[r²SCAN+U] Na3ScMo2O6 in No. 12: density of states effective mass for electrons = 12 m_0, conduction-band effective DOS at 300 K = 1e+21 per cm³, spacing of the two lowest conduction bands in the spin channel of the CBM = 0.01 eV, effective hole mass = 3.5 m_0, m*_DOS,h = 4.7 m_0, valence-band effective DOS at 300 K = 2.5e+20 per cm³
[r²SCAN+rVV10] C14H18Cl2N2Pd in No. 2: density of states effective mass for electrons = 8.3 m_0, conduction-band effective DOS at 300 K = 6e+20 per cm³, energy offset of the second conduction band from the first = 0.44 eV, effective hole mass = 36 m_0, m*_DOS,h = 16 m_0, valence-band effective DOS at 300 K = 1.5e+21 per cm³
[r²SCAN+U] Sr3AcV2O8 in No. 5: density of states effective mass for electrons = 3.1 m_0, conduction-band effective DOS at 300 K = 1.4e+20 per cm³, spacing of the two lowest conduction bands in the spin channel of the CBM = 0.02 eV, effective hole mass = 2.4 m_0, m*_DOS,h = 3.2 m_0, valence-band effective DOS at 300 K = 1.4e+20 per cm³
[DFT (r2SCAN)] Ag2Hg2Te3O12 in No. 14: density of states effective mass for electrons = 0.37 m_0, conduction-band effective DOS at 300 K = 5.7e+18 per cm³, energy offset of the second conduction band from the first = 0.81 eV, effective hole mass = 6.3 m_0, m*_DOS,h = 7.6 m_0, valence-band effective DOS at 300 K = 5.2e+20 per cm³
[DFT (r2SCAN)] Ba2AlTaO6 in Fm-3m: density of states effective mass for electrons = 3.6 m_0, conduction-band effective DOS at 300 K = 1.7e+20 per cm³, energy offset of the second conduction band from the first = 0.00 eV, effective hole mass = 2.0 m_0, m*_DOS,h = 6.7 m_0, valence-band effective DOS at 300 K = 4.3e+20 per cm³
[DFT (r2SCAN)] SrGa2TiO6 in No. 15: density of states effective mass for electrons = 2.1 m_0, conduction-band effective DOS at 300 K = 7.9e+19 per cm³, energy offset of the second conduction band from the first = 0.15 eV, effective hole mass = 6.0 m_0, m*_DOS,h = 10 m_0, valence-band effective DOS at 300 K = 8.4e+20 per cm³
[r²SCAN+U] Sr2CoInO5 in No. 36: density of states effective mass for electrons = 19 m_0, conduction-band effective DOS at 300 K = 2.1e+21 per cm³, spacing of the two lowest conduction bands in the spin channel of the CBM = 0.00 eV, effective hole mass = 6.3 m_0, m*_DOS,h = 9.3 m_0, valence-band effective DOS at 300 K = 7.1e+20 per cm³
[DFT (r2SCAN)] InGeTaO6 in No. 163: density of states effective mass for electrons = 0.42 m_0, conduction-band effective DOS at 300 K = 6.8e+18 per cm³, energy offset of the second conduction band from the first = 0.16 eV, effective hole mass = 3.5 m_0, m*_DOS,h = 13 m_0, valence-band effective DOS at 300 K = 1.1e+21 per cm³
[DFT (r2SCAN)] HgIrF6 in No. 148: density of states effective mass for electrons = 23 m_0, conduction-band effective DOS at 300 K = 2.8e+21 per cm³, spacing of the two lowest conduction bands in the spin channel of the CBM = 1.04 eV, effective hole mass = 5.9 m_0, m*_DOS,h = 7.1 m_0, valence-band effective DOS at 300 K = 4.7e+20 per cm³
[r²SCAN+rVV10] cubic antiperovskite rubidium auride oxide: density of states effective mass for electrons = 0.75 m_0, conduction-band effective DOS at 300 K = 1.6e+19 per cm³, energy offset of the second conduction band from the first = 2.03 eV, effective hole mass = 1.5 m_0, m*_DOS,h = 6.0 m_0, valence-band effective DOS at 300 K = 3.7e+20 per cm³
[r²SCAN+rVV10] Ba2CeBe2As4 in C2/m: density of states effective mass for electrons = 13 m_0, conduction-band effective DOS at 300 K = 1.2e+21 per cm³, energy offset of the second conduction band from the first = 0.04 eV, effective hole mass = 0.94 m_0, m*_DOS,h = 1.9 m_0, valence-band effective DOS at 300 K = 6.8e+19 per cm³
[r²SCAN+U] TbCrO4 in I4122: density of states effective mass for electrons = 6.0 m_0, conduction-band effective DOS at 300 K = 3.7e+20 per cm³, spacing of the two lowest conduction bands in the spin channel of the CBM = 0.21 eV, separation between the spin-up and spin-down conduction band minima = 0.65 eV, effective hole mass = 6.0 m_0, m*_DOS,h = 8.9 m_0